First-principles data

With ωB97X-D3(BJ), we obtain for gaseous BHMe2⁺ (doublet, cation of: dimethylborane) a Hirshfeld atomic charge of B of 0.35 e, a Hirshfeld charge on the terminal H atom bonded to the central B of 0.10 e, a lowest sum of Hirshfeld atomic charges over one CH3 ligand of 0.16 e, a most positive net charge on a single CH3 ligand from Hirshfeld population analysis of 0.38 e, a Hirshfeld spin population ρ_spin(B) of 0.26 and a Hirshfeld spin population ρ_spin of the single-atom H substituent on the central B of 0.20. With ωB97X-D3(BJ), we obtain for gaseous B(OH2)⁻ (singlet, in loosely held pieces, anion of: aquaboron) a Hirshfeld atomic charge of B of -0.44 e. Calculations on gaseous BOI⁺ (doublet, cation of: iodooxoboron) with ωB97X-D3(BJ) yield a Hirshfeld atomic charge of B of 0.36 e, a Hirshfeld atomic charge of O of -0.20 e, a Hirshfeld atomic charge of I of 0.84 e, a Hirshfeld spin population ρ_spin(B) of -0.03, a Hirshfeld spin population ρ_spin(O) of 0.16 and a Hirshfeld spin population ρ_spin(I) of 0.87. With ωB97X-D3(BJ), we obtain for gaseous BH2(NCO)⁺ (doublet, cation of: (isocyanato)borane) a Hirshfeld atomic charge of B of 0.38 e, a Hirshfeld charge per H atom of 0.09 e, a Hirshfeld charge on the isocyanato ligand of 0.44 e, a Hirshfeld spin population ρ_spin(B) of 0.12, an unpaired spin population on each hydrogen from Hirshfeld analysis of 0.15 and a Hirshfeld spin population on the isocyanato ligand of 0.59. Calculations on gaseous BHMeCl⁺ (doublet, cation of: chloro(methyl)borane) with ωB97X-D3(BJ) yield a Hirshfeld atomic charge of B of 0.31 e, a Hirshfeld charge on the terminal H atom bonded to the central B of 0.10 e, a Hirshfeld partial charge on the methyl (Me) ligand of 0.35 e, a Hirshfeld atomic charge of Cl of 0.24 e, a Hirshfeld spin population ρ_spin(B) of 0.21 and a Hirshfeld spin population ρ_spin of the single-atom H substituent on the central B of 0.18. Calculations on gaseous BF(OH2) (name: aquafluoroboron) with ωB97X-D3(BJ) (remark: the neutral has a lower form) yield a Hirshfeld atomic charge of B of 0.05 e, a Hirshfeld atomic charge of F of -0.09 e and a Hirshfeld charge on the aqua ligand of 0.03 e. With ωB97X-D3(BJ), we obtain for gaseous BF2I⁻ (doublet, anion of: difluoroiodoborane) a Hirshfeld atomic charge of B of -0.05 e, a Hirshfeld charge per F atom of -0.24 e, a Hirshfeld atomic charge of I of -0.47 e, a Hirshfeld spin population ρ_spin(B) of 0.68, an unpaired spin population on each fluorine from Hirshfeld analysis of 0.07 and a Hirshfeld spin population ρ_spin(I) of 0.19. With ωB97X-D3(BJ), we obtain for gaseous BBr2⁺ (singlet, cation of: boron dibromide) a Hirshfeld atomic charge of B of 0.32 e and a Hirshfeld charge per Br atom of 0.34 e. Calculations on gaseous BMeF2⁺ (doublet, cation of: difluoro(methyl)borane) with ωB97X-D3(BJ) (remark: a structure keeps a stray imaginary mode) yield a Hirshfeld atomic charge of B of 0.56 e, a Hirshfeld partial charge on the methyl (Me) ligand of 0.46 e, a Hirshfeld charge per F atom of -0.01 e, a Hirshfeld spin population ρ_spin(B) of 0.21, a Hirshfeld spin population on the methyl ligand of 0.63 and a minimum Hirshfeld atomic spin population ρs(F) of 0.07. Calculations on gaseous B(GeH3)Cl2⁻ (doublet, anion of: dichloro(germyl)borane) with ωB97X-D3(BJ) yield a Hirshfeld atomic charge of B of -0.19 e, a Hirshfeld charge on the germyl ligand of -0.29 e, a Hirshfeld charge per Cl atom of -0.26 e, a Hirshfeld spin population ρ_spin(B) of 0.60, a Hirshfeld spin population on the germyl ligand of 0.17 and an unpaired spin population on each chlorine from Hirshfeld analysis of 0.11. Calculations on gaseous BMe2(iPr)⁺ (doublet, cation of: isopropyldimethylborane) with ωB97X-D3(BJ) yield a Hirshfeld atomic charge of B of 0.31 e, a Hirshfeld charge on each CH3 ligand of 0.10 e, a total Hirshfeld charge of the CH(CH₃)₂ moiety of 0.48 e, a Hirshfeld spin population ρ_spin(B) of 0.20, a Hirshfeld spin population ρ_spin of each coordinated methyl group of 0.06 and a Hirshfeld spin population on the isopropyl ligand of 0.64. Calculations on gaseous BF2(OH2)⁻ (singlet, in loosely held pieces, anion of: aquadifluoroboron) with ωB97X-D3(BJ) yield a Hirshfeld atomic charge of B of -0.18 e and a Hirshfeld charge per F atom of -0.28 e. With ωB97X-D3(BJ), we obtain for gaseous BMe(OiPr)⁺ (singlet, cation of: isopropoxo(methyl)boron) a Hirshfeld atomic charge of B of 0.49 e, a Hirshfeld partial charge on the methyl (Me) ligand of 0.19 e and a total Hirshfeld charge of the OCH(CH₃)₂ fragment of 0.32 e. Calculations on gaseous BEt3⁺ (doublet, cation of: triethylborane) with ωB97X-D3(BJ) yield a Hirshfeld atomic charge of B of 0.30 e, a least positive Hirshfeld charge on one ethyl ligand of 0.14 e, a most positive Hirshfeld charge on one ethyl ligand of 0.40 e, a Hirshfeld spin population ρ_spin(B) of 0.19, a lowest Hirshfeld spin population on one ethyl ligand of 0.08 and a highest Hirshfeld spin population on one ethyl ligand of 0.59. With ωB97X-D3(BJ), we obtain for gaseous BH2(tBu) (name: (tert-butyl)borane) a Hirshfeld atomic charge of B of 0.16 e, a Hirshfeld charge q per single-atom H ligand on the central B of -0.07 e and a q_Hirshfeld(tBu) of -0.02 e. With ωB97X-D3(BJ), we obtain for gaseous BBrI⁻ (singlet, anion of: bromoiodoboron) a Hirshfeld atomic charge of B of -0.29 e, a Hirshfeld atomic charge of Br of -0.31 e and a Hirshfeld atomic charge of I of -0.41 e.